First-principles data

Sr6P3N (R-3) was studied in r2SCAN, where its optical dielectric constant calculated with r2SCAN equals 5.92.

Within r2SCAN, YSb3Se6 (P21/m) is found to have an optical dielectric constant calculated with r2SCAN of 11.50.

SiSe (Pmma) was studied in r2SCAN, where its optical dielectric constant calculated with r2SCAN equals 7.28.

BiCsSiS₄ (P2₁/c) was studied in r2SCAN, where its optical dielectric constant calculated with r2SCAN equals 4.92.

Within r2SCAN, Cu₂AgPS₄ (Pmn2₁) is found to have an optical dielectric constant calculated with r2SCAN of 7.81.

Within r2SCAN, ScMoO4 (P-1) is found to have an optical dielectric constant calculated with r2SCAN of 6.73.

Within r2SCAN, 3R-CuLaO₂ is found to have an optical dielectric constant calculated with r2SCAN of 4.57.

Within r2SCAN, Al3O3N (R-3m) is found to have an optical dielectric constant calculated with r2SCAN of 3.38.

Within r2SCAN, Ba₂TeBr₂ (Pnma) is found to have an optical dielectric constant calculated with r2SCAN of 4.04.

alpha-Mg₂SiO₄ was studied in r2SCAN, where its optical dielectric constant calculated with r2SCAN equals 2.72.

Within r2SCAN, ordered In₀.₇₅Al₀.₂₅P (P-43m) is found to have an optical dielectric constant calculated with r2SCAN of 8.86.

Within r2SCAN, Hg₂O₄N (P2₁/c) is found to have an optical dielectric constant calculated with r2SCAN of 4.29.